MgTi2Al2 (P4/mbm) was studied in r²SCAN, where its absolute value of eQV_zz/h at the titanium nucleus equals 39.1 MHz, its highest Ti NQR frequency equals 7.99 MHz, its Al-site Vzz equals 1.21 ×10²¹ V/m², its asymmetry parameter of the electric field gradient at Al equals 0.67, its absolute value of eQV_zz/h at the aluminum nucleus equals 4.28 MHz and its highest Al NQR frequency equals 1.20 MHz. RuPd2In3 (#123) was studied in r²SCAN, where its absolute value of eQV_zz/h at the palladium nucleus equals 20.0 MHz and its highest Pd NQR frequency equals 6.00 MHz. Zr4TiZn (#65) was studied in r²SCAN, where its absolute value of eQV_zz/h at the zinc nucleus equals 4.12 MHz and its highest Zn NQR frequency equals 1.23 MHz. Within r²SCAN, BaNiS2 (#63) is found to have an absolute value of eQV_zz/h at the nickel nucleus of 57.9 MHz, a highest Ni NQR frequency of 29.2 MHz, a S-site Vzz of -10.5 ×10²¹ V/m², an asymmetry parameter of the electric field gradient at S of 0.18, an absolute value of eQV_zz/h at the sulfur nucleus of 17.6 MHz and a highest S NQR frequency of 8.87 MHz.